1. TeOF2 (Pnna): r2SCAN+rVV10 shifted to the HSE06 gap direct optical absorption onset E_onset at 1 μm⁻¹ 4.92 eV, calculated excess of the optical onset over the energy gap 0.50 eV, direct optical absorption onset E_onset at 10 μm⁻¹ 4.98 eV, optical absorption coefficient for vertical transitions at a wavelength of 589 nm 0.00 per μm, ideal solar cell efficiency η (thickness L = 0.5 μm, direct absorption) 0.0 %